First-principles data

Crystal, Space group, Functional, Remark, E_form [eV per atom]
Cd3PBi, No. 67, RPBE, -, 0.11
ZnFeO2, No. 123, DFT (LDA), doubtful: it includes the strain energy of another functional's geometry, -1.37
wurtzite germanium carbide, No. 186, MACE-MPA-0 (machine-learned potential), -, 0.38
PbSi5Ge6, No. 156, DFT-r2SCAN, -, 0.12
ordered Cd0.25Zn0.75S, No. 156, DFT (LDA), -, -0.83
AlB3N3As, No. 25, PBE+D3(BJ), -, -0.20
MgGe2Sn3O6, P4mm, DFT-r2SCAN, doubtful: it includes the strain energy of another functional's geometry, -1.46
ordered In0.75Ga0.25N, No. 156, WC, -, -0.10